HfScSi2 (No. 38) | Eliashberg theory (on r2SCAN's linear response, with PBEsol's spin-orbit correction) | Sommerfeld coefficient γ in r2SCAN, with any correction for spin-orbit coupling: 4.25 mJ/(mol K²) | superconducting temperature by anisotropic Eliashberg theory in r2SCAN, with any correction for spin-orbit coupling: 0.0 K | electron-phonon coupling λ: 0.23 | superconducting temperature by isotropic Eliashberg theory: 0.0 K | product of λ and the phonons' mean square energy in r2SCAN, with any correction for spin-orbit coupling: 205 meV² | logarithmic mean energy of the phonons that couple in r2SCAN, with any correction for spin-orbit coupling: 23.5 meV